Computed values

When tetragonal MoMn2Al in P4/mmm, #123 is calculated with GGA-PBEsol, the bulk modulus is 224 GPa.

When Li substituting for Pd (14-fold site) in Pd5AuIn3 in P63/mcm (1 in 20) is calculated with HSE06 hybrid DFT, the density of states within about 0.4 eV of the Fermi level is 0.289 states/eV per atom.

We ran r2SCAN+rVV10 on orthorhombic Pd5Au3 in Cmmm, #65 and found that its density of states within about 0.4 eV of the Fermi level is 1.083 states/eV per atom.

When substitutional Sb on the Nb site (site 1 of 2) in orthorhombic ZrNb2VN4 in Pmm2, #25 (12.5% Sb) is calculated with SCAN+rVV10, the density of states within about 0.4 eV of the Fermi level is 0.347 states/eV per atom.